Computed values

- Cd₃SeTe₂ (I4/mmm), pressurized to 3 GPa: DFT-r2SCAN density of states within about 0.2 eV of the Fermi level 0.288 states/eV per atom
- SrCa₂Cu₉ (R3̄m): DFT-PBEsol volume 16.0 Å³ per atom
- In2Ga2GeO8 (C2/m), -2% biaxial strain in the (001) plane: MACE-MPA-0 (machine-learned potential) energy relative to the unstrained cell 8.065 meV/atom, mean in-plane stress, positive in tension -5.021 GPa
- Cu2GaAlO4 (P-3m1): SevenNet-l3i5 (machine-learned potential) (remark: without LO-TO splitting) highest zone-center phonon 760 cm⁻¹
- Mg₃Hg₄STe₆ (R3m): PBEsol+D3(BJ) (remark: doubtful: it includes the strain energy of another functional's geometry) formation energy -0.39 eV per atom
- NbMn2Fe (P4/mmm): RPA@PBEsol (remark: doubtful: it includes the strain energy of another functional's geometry) formation energy 0.07 eV per atom
- L12 PdCu3 (Pm-3m): LDA (VWN) calculated band gap 0.00 eV; vs experiment: PdCu3 (Fm-3m): band gap = 0 eV (a metal, no gap)
- Ta₅Re₃ (P4/mmm): HISS volume 16.5 Å³ per atom
- Zr₂InN MAX phase, -1% [0001] uniaxial strain: HISS volume 17.1 Å³ per atom
- Co₄IrNiAl₆ (P4mm): r²SCAN+rVV10 (remark: doubtful) density of states within about 0.4 eV of the Fermi level 0.315 states/eV per atom, spin polarisation near the Fermi level 22.89 %, largest spin moment on one atom 0.754 μB
- BaGe₂ (P6/mmm): DFT-r2SCAN formation energy -0.54 eV per atom
- Pt₄S (P4̄2₁c), pressurized to 2.5 GPa: DFT-PBEsol volume 14.8 Å³ per atom